First-principles data

HSE06-D3(BJ)//r2SCAN+rVV10 predicts that the reaction Ge-O-H* + ZrCl4 → Ge-O-ZrCl3* + HCl (next cycle's ligand exchange; following O-H* + GeCl4 → O-GeCl3* + HCl and then O-GeCl3* + H2O → O-GeCl2(OH)* + HCl and then O-GeCl2(OH)* + H2O → O-GeCl(OH)2* + HCl and then O-GeCl(OH)2* + H2O → O-Ge(OH)3* + HCl; the grafted Ge is bonded to one O of the surface) on (101)-oriented alpha-cristobalite SiO₂ with a silanol number of 4.9 OH/nm2 (all single silanols) (1.63 nm² surface cell) has a calculated thin-slab band gap including surface states before the reaction of 7.57 eV, a position of the slab's highest filled level on the vacuum scale prior to the reaction step of -9.00 eV, a lowest unoccupied energy level of the starting slab with respect to vacuum of -1.44 eV, a calculated band gap of the thin slab at the transition state (surface states included) of 5.51 eV, a calculated thin-slab band gap with surface states for the product surface after any gaseous product has desorbed of 5.80 eV and a slab HOMO energy vs. vacuum after reaction (any gas-phase product removed) of -8.45 eV.